- MgTa2O6 [No. 136], neutral vacant Mg site, μ_Mg at the Mg-rich limit: r2SCAN meta-GGA energy of formation with atoms fixed at their unrelaxed positions 10.63 eV, change in net magnetic moment 0.0 Bohr magnetons
- Ni2CuZn3(101) surface [No. 123], terminated by NiZn over CuZn: r2SCAN meta-GGA WF 4.10 eV
- Si2(CN2)N2 [Aea2], In on C's site: r2SCAN with HSE06 band edges (remark: further charges may be stable) trap level E_t − E_v (0/-) 2.33 eV, trap depth E_c − E_t (0/-) 3.44 eV
- Gd6IrO12 [R-3], (10-11) surface, ending in O over O and Gd: r2SCAN meta-GGA height of occupied surface states above the valence-band maximum (VBM) 0.51 eV, direction-averaged surface stress (tensile positive) -0.8 N/m